According to HSE06 hybrid DFT, TaWCu2 (space group Pm) has a polycrystalline transverse sound velocity of 1.846 km s⁻¹ and a θD^el of 255.2 K.
At the PET-OMAD-S (machine-learned potential) level, triclinic Mg₂Hg₄Se₃S₃ (space group No. 1) shows a softest optical mode frequency at q = 0 (negative if unstable) of 21.83 cm^-1.
According to evGW@r2SCAN, monoclinic ordered Cd₀.₂₅Hg₀.₅Zn₀.₂₅S (space group No. 8) (-1% [100] uniaxial strain) has a computed lowest direct bandgap of 1.390 eV.
At the r2SCAN meta-GGA level, tetragonal ordered Mg₀.₆Hg₀.₄Se (space group No. 119) (remark: without LO-TO splitting) shows a highest phonon wavenumber at q = 0 (without LO–TO splitting) of 316 cm^-1.
At the DFT (PBEsol) level, hexagonal RbAlPH (space group No. 186) shows a bulk modulus of 41 GPa.
According to PET-MAD-S 1.6 (machine-learned potential), rhombohedral ordered Sn₀.₂Ge₀.₂Si₀.₆ (space group No. 160) (remark: without LO-TO splitting) has a highest phonon wavenumber at q = 0 (without LO–TO splitting) of 475 cm^-1.
According to r2SCAN meta-GGA, Ta8NiSi3 (space group P422) has a softest optical mode frequency at q = 0 (negative if unstable) of 105.9 cm^-1.
At the DFT (PBEsol) level, rhombohedral Sb₃S₂ (space group No. 166) shows a volume of 24.9 Å3/atom.
According to AM05, hexagonal Ru₂Si (space group No. 189) (in the Co₂Si lattice) has a near-Fermi-level density of states (DOS, window half-width ≈ 0.2 eV) of 0.558 states/eV per atom.
At the AM05 level, ZnCd4SeTe4 (space group Imm2) shows a volume of 31.7 Å3/atom.
According to HSE06 hybrid DFT, monoclinic La₄GaPS₂ (space group No. 10) has a computed bandgap of 0.00 eV.
According to DFT (PBEsol), cubic ordered AgI₀.₂₅Cl₀.₇₅ (space group No. 221) has a density ρ of 6.258 g cm⁻³, a mean nearest-neighbour distance of 2.804 Å, an a-axis lattice constant of 5.608 Å, a mean bond length at the Cl site for 6-fold coordination of 2.804 Å and a mean bond length at the I site for 6-fold coordination of 2.804 Å.
At the vdW-DF2 level, Na2MgSbH (space group P4/mmm) shows a softest optical mode frequency at q = 0 (negative if unstable) of -473.2 cm^-1.
At the DFT-LDA level, NaMgSb (space group F-43m) shows an effective mass of electrons of 0.10 m_0.
At the r2SCAN meta-GGA level, tetragonal Ca₃PN₃ (space group No. 123) (remark: without LO-TO splitting) shows a highest phonon wavenumber at q = 0 (without LO–TO splitting) of 1046 cm^-1.
According to r2SCAN+rVV10+SOC, rhombohedral ordered Mg₀.₄Cd₀.₄Hg₀.₂Te (space group No. 160) (at a pressure of 4.5 GPa) has a volume of 31.1 Å3/atom.
According to r2SCAN meta-GGA, In4N3Sb (space group P3m1) has a density ρ of 6.417 g cm⁻³, a mean nearest-neighbour distance of 2.244 Å, an a-axis lattice constant of 3.475 Å, a cell parameter along the c axis of 15.42 Å and an avg. NN distance at the Sb site (4 neighbors) of 3.326 Å.
At the r2SCAN0 level, In3AlSb3As (space group Pmm2) shows a computed lowest direct bandgap of 1.282 eV.
According to LAK, tetragonal SrMg₂Sn₂ (space group No. 139) has a volume of 29.0 Å3/atom.
According to HSE06 hybrid DFT, monoclinic Sc₄PAsBiSb (space group No. 10) has a near-Fermi-level density of states (DOS, window half-width ≈ 0.2 eV) of 0.120 states/eV per atom.
According to HSE06 hybrid DFT, orthorhombic ordered AlP₀.₅As₀.₅ (space group No. 26) (at a pressure of 2 GPa) has a computed lowest direct bandgap of 2.483 eV.
At the rMS-RPBEl level, tetragonal Si₇C (space group No. 115) (at a pressure of 10 GPa) shows a volume of 16.3 Å3/atom.
According to DFT (PBEsol), cubic AuIn₂ (space group No. 225) (biaxial ε∥ = +0.5%, (110) plane) has a near-Fermi-level density of states (DOS, window half-width ≈ 0.2 eV) of 0.345 states/eV per atom, a Fermi velocity averaged over the Fermi surface of 11.54 10⁵ m/s, a strain energy per atom of 0.180 meV/atom and a ⟨σ∥⟩ (tension positive) of 0.396 GPa.
According to DFT (PBEsol), tetragonal Rb₂CdF₂Cl₂ (space group No. 139) (at a pressure of 1.5 GPa) (remark: without LO-TO splitting) has a highest phonon wavenumber at q = 0 (without LO–TO splitting) of 346 cm^-1.